DFT results

Calculations on the gas-phase reaction Rh(Me-amd)(CO)2 → Rh(Me-amd)(CO) + CO (Me-amd: N,N'-dimethylacetamidinate) with a collision-limit estimate on ωB97M-V//PBE0-D3(BJ) with Lindemann falloff (remark: not checked against measurements) yield a log10(k_max / s⁻¹) at 300 °C in 100 Pa N2, with k_max an upper bound on the rate constant of 0.4.
Calculations on near-interfacial V_O defect with one H atom added, a-HfO2 on a-SiO2, model #2 (depth in a-HfO2 = 0.3 Å, relative to interface 1) with r2SCAN (remark: one site in one model; not checked against measurements) yield a binding energy relative to interstitial H 3.9 Å into amorphous SiO2, bound positive, Fermi level at the amorphous HfO2 conduction band edge of 0.19 eV.
With DD-RSH-CAM, we obtain for Zr on Hf's site in monoclinic HfO2 [P21/c] (remark: a charge may not be stable; a further charge may be stable) a q_min (lowest stable charge state) of -2 e.
With HSE06 on r²SCAN geometries, we obtain for a Zn atom (bonded to 3 O; to 4 O without the defect; 2.54 Å from the defect) at an O vacancy holding one H (charge +1; as H on metal; the missing O was bonded to 1 Ga and 3 Zn; nearest metals Ga at 1.8 Å, Zn at 2.1 Å, Zn at 2.4 Å, Zn at 2.5 Å and In at 3.2 Å) in a-In–Ga–Zn–O with cation ratio In:Ga:Zn = 3:2:1 (remark: such values missed their lab check; a learned potential made the glass) a C_Q(⁶⁷Zn) of 58.2 MHz.